| compound | case | functional | remark | transition-state Bader charge of the reacting tungsten atom [e] | transition-state Bader charge of the reacting fluorine atom [e] | transition-state Bader charge of the reacting hydrogen atom [e] |
|---|---|---|---|---|---|---|
| (101) face of α-cristobalite (SiO$_{2}$) bearing 4.9 single silanols (≡Si–OH) per square nanometre | reaction O-WF5* + AcOH → O-WF4(OAc)* + HF (co-reactant's ligand exchange; following O-H* + WF6 → O-WF5* + HF; the grafted W is bonded to one O of the surface), lateral cell size 1.63 nm² | r2SCAN+rVV10 | charges from the smooth valence density | 3.34 | -0.79 | 0.73 |